Calculated properties

1. LiTaSe2 (P63/mmc), at the lattice parameters of LiTaS2: HSE06@PBE calculated band gap 1.02 eV
2. CdHg2ZnS4 (Fmm2): r2SCAN calculated band gap 0.76 eV